RPBE predicts that SrCd (space group #221) has a density of states within about 0.2 eV of the Fermi energy of 0.670 states/eV per atom and an average Fermi velocity of 6.072 10⁵ m/s.

DFT-LDA gives α-calcium ((001) biaxial strain, ε∥ = -4.5%, ε⊥ = 0) a density of states within about 0.2 eV of the Fermi energy of 1.212 states/eV per atom, an average Fermi velocity of 3.066 10⁵ m/s, a Drude ħω_p (rms average over x, y and z) of 2.779 eV, an intraband plasma frequency ωp (E ∥ ab) of 2.846 eV, a c-axis Drude plasma frequency of 2.641 eV and a (ρλ)_avg over directions of 14.73 10⁻¹⁶ Ω m².

vdW-DF-C09 predicts that B11 TiAg has a density of states within about 0.2 eV of the Fermi energy of 0.469 states/eV per atom.

r2SCAN meta-GGA gives AlB2-type scandium diboride (at 15 gigapascals) a density of states within about 0.2 eV of the Fermi energy of 0.268 states/eV per atom and an average Fermi velocity of 6.512 10⁵ m/s.

DFT (PBEsol) gives W₂Mo (space group #164) a density of states within about 0.2 eV of the Fermi energy of 0.504 states/eV per atom, an average Fermi velocity of 7.801 10⁵ m/s, a Drude ħω_p (rms average over x, y and z) of 7.988 eV, an intraband plasma frequency ωp (E ∥ ab) of 7.928 eV, a c-axis Drude plasma frequency of 8.108 eV and a (ρλ)_avg over directions of 7.273 10⁻¹⁶ Ω m².

r2SCAN meta-GGA predicts that Nb₄CN₃ (space group #123) has a density of states within about 0.2 eV of the Fermi energy of 0.442 states/eV per atom, a shear modulus (VRH average) of 160.8 GPa, a Young's modulus E in the Hill approximation of 413.0 GPa, an elastic constant C11 of 530.3 GPa, an elastic constant C12 of 294.5 GPa and an elastic constant C13 of 135.5 GPa.

r2SCAN meta-GGA gives TiTaCu2 (space group Fm-3m) (on the lattice of TiTaMo2) a density of states within about 0.2 eV of the Fermi energy of 1.224 states/eV per atom, an average Fermi velocity of 1.984 10⁵ m/s, a Drude ħω_p (rms average over x, y and z) of 3.388 eV and a (ρλ)_avg over directions of 11.72 10⁻¹⁶ Ω m².

DFT-LDA gives HfIr3 (space group Pm-3m) a density of states within about 0.2 eV of the Fermi energy of 0.661 states/eV per atom, an average Fermi velocity of 5.239 10⁵ m/s, a Drude ħω_p (rms average over x, y and z) of 6.182 eV and a (ρλ)_avg over directions of 7.723 10⁻¹⁶ Ω m².

DFT (PBEsol) predicts that titanium carbide (space group #225) (with the lattice vectors of ZrC) has a density of states within about 0.2 eV of the Fermi energy of 0.186 states/eV per atom and an average Fermi velocity of 5.167 10⁵ m/s.

DFT (PBEsol) predicts that hexagonal close-packed rhenium ((0001) biaxial strain, ε∥ = +2.4%, ε⊥ = 0) has a density of states within about 0.2 eV of the Fermi energy of 0.890 states/eV per atom, a Drude ħω_p (rms average over x, y and z) of 7.198 eV, an intraband plasma frequency ωp (E ∥ ab) of 6.632 eV, a c-axis Drude plasma frequency of 8.212 eV, a (ρλ)_avg over directions of 5.976 10⁻¹⁶ Ω m² and an ab-plane ρ × λ of 6.920 10⁻¹⁶ Ω m².

DFT (PBEsol) predicts that gamma-MoC (space group P-6m2) has a density of states within about 0.2 eV of the Fermi energy of 0.210 states/eV per atom, an average Fermi velocity of 5.746 10⁵ m/s, a shear modulus (VRH average) of 257.3 GPa, a Young's modulus E in the Hill approximation of 627.6 GPa, an elastic constant C11 of 653.3 GPa and an elastic constant C12 of 224.4 GPa.

DFT (PBEsol) predicts that Ni₃Ti₂S₂ (space group #166) has a density of states within about 0.2 eV of the Fermi energy of 0.928 states/eV per atom, a shear modulus (VRH average) of 60.38 GPa, a Young's modulus E in the Hill approximation of 159.6 GPa, an elastic constant C11 of 211.5 GPa, an elastic constant C12 of 100.8 GPa and an elastic constant C13 of 112.2 GPa.